First-principles data

an As vacancy near the interface of pseudomorphic In0.5Ga0.5As on InP(001), 0.8 Å into the In0.5Ga0.5As from interface 1, at a site bonded to 1 Ga + 3 In | HSE06 (remark: one site in one model; this method missed its lab check) | effective correlation energy U_eff at charge state +2: -0.47 eV | effective correlation energy U_eff at charge state +1: 1.19 eV | effective correlation energy U_eff at charge state 0: -0.12 eV
an As vacancy near the interface of HfO2 on Ga-terminated GaAs(001), 4.7 Å into the GaAs from interface 1, the upper cation-terminated (001) face of GaAs against HfO2, at a site bonded to 4 Ga | r2SCAN (remark: one site in one model; the defect moves or rebonds away from this site; not converged with the cell's size; the same calculation in HSE06 missed its lab check) | effective correlation energy U_eff at charge state -1: 0.44 eV | effective correlation energy U_eff at charge state -2: -0.34 eV